Compound, Functional, Remark, Energy penalty for substitutional occupancy by Cr relative to its most stable state there [eV], Energy of the Cr_Ru–V_Ru pair relative to the most stable Cr state there [eV]
Cr diffusion in bulk hcp Ru, r²SCAN, this method missed its lab check, 0.00, 2.84